Calculated properties

According to DFT-PBEsol, KAg3CdC6N6 (P312) (+0.5% biaxial strain in the (0001) plane) has a harmonic average of the effective mass of holes over crystal directions of 0.820 mₑ, an E_strain of -0.031 meV per atom and an avg. in-plane stress (+ = tension) of 0.062 GPa.

According to HSE06+D3(BJ), SbPS (#129) (on the lattice of SbPSe) has a DOS near E_F (about ±0.2 eV) of 0.252 states/eV per atom.